{"formula": "RbSb", "sg": "P21/c", "case": "S substituting for Sb (8-fold site), 1 in 16", "xc": "HSE06", "calculated largest Eg near the Fermi energy [eV]": 0.759, "calculated occupied-unoccupied gap [eV]": 0.759, "net spin magnetisation per cell [μ_B]": 1, "maximum site-projected spin moment [μ_B]": 0.266, "lab value": "undoped RbSb (P212121): band gap = 0.88 eV"}
{"formula": "wurtz-stannite MgCu2SiSe4", "case": "substitutional Ge on the Si site (GeSi), 1 in every 4 substituted", "xc": "r2SCAN+rVV10", "calculated largest Eg near the Fermi energy [eV]": 1.031, "calculated occupied-unoccupied gap [eV]": 1.031}